DFT results

4H-SiC [P6<sub>3</sub>mc, hexagonal], complex of an O atom occupying a C lattice site and a Ge atom occupying a Si lattice site, energetically preferred configuration in each charge state | r2SCAN meta-GGA (remark: not checked against measurements) | algebraically smallest eigenvalue of P<sub>ij</sub>, the elastic dipole tensor, in the +2 charge state with E<sub>F</sub> at the valence-band edge (positive if the crystal expands) -1.9 eV | median eigenvalue of P<sub>ij</sub> for q = +2 and E<sub>F</sub> = E<sub>v</sub> (positive = lattice expansion) 5.0 eV | highest principal component of the elastic dipole tensor, P<sub>max</sub> (charge state +2, Fermi level at the valence band maximum, positive for expansion of the host) 5.0 eV